Computed values

CuPdAu$_7$ [P-31c]; r2SCAN meta-GGA; density of states within about 0.4 eV of the Fermi level 0.314 states/eV per atom
C4N5S3 [P-1], +1% biaxial strain in the (100) plane; r2SCAN+D3(BJ); density of states within about 0.4 eV of the Fermi level 0.180 states/eV per atom; energy relative to the unstrained cell 0.227 meV/atom; mean in-plane stress, positive in tension 0.296 GPa
B$_5$Al$_3$PSb$_7$ [Pmm2]; WC; density of states within about 0.4 eV of the Fermi level 0.080 states/eV per atom
Nb2Sn3Ge [Fdd2], +1.2% uniaxial strain along [001]; HSE06 hybrid DFT; density of states within about 0.4 eV of the Fermi level 0.415 states/eV per atom
TaW2AlC2 [P63/mmc]; DFT-LDA; density of states within about 0.4 eV of the Fermi level 0.505 states/eV per atom
Mn$_3$PtPdNi$_7$ [Pmmm]; WC; density of states within about 0.4 eV of the Fermi level 1.085 states/eV per atom; spin polarisation near the Fermi level 4.81 %; largest spin moment on one atom 3.261 μB
W$_2$Sn$_3$Se$_{10}$ [C2/m]; DFT-LDA; density of states within about 0.4 eV of the Fermi level 0.464 states/eV per atom
VO [R-3m], started as R-3m; revTPSS; density of states within about 0.4 eV of the Fermi level 0.658 states/eV per atom